Compound & System & Theory & Remark & Ferroelectric modulation of the electron barrier height (polarisation away from minus towards the electrode) [eV] \\
\hline
shorted FeCAP made of (001)-oriented Pca21 Hf0.5Zr0.5O2 and W(110) electrodes & 8 cation planes thick, ordered alloy, bcc W strained to fit the film, abrupt single-domain model, polarization counted from cubic fluorite, with 1/2 N added for each outermost cation at its top interface, at the top electrode & LDA on r2SCAN+rVV10 geometries & the same calculation in r2SCAN+rVV10 missed its lab check; includes any change in the interface's bonding & -0.21 \\
a shorted capacitor of polar (Pca21) Hf0.5Zr0.5O2 (001) between Ti-ended TiN(111) electrodes & 8 cation planes thick, ordered alloy, rock-salt TiN strained to fit the film, abrupt single-domain model, polarization counted from cubic fluorite, with La in place of all the outermost cations and 1/2 O removed for each outermost cation at its top interface, at the bottom electrode & PBEsol on r2SCAN+rVV10 geometries & the same calculation in r2SCAN+rVV10 missed its lab check; sensitive to spin; includes any change in the interface's bonding & 0.50 \\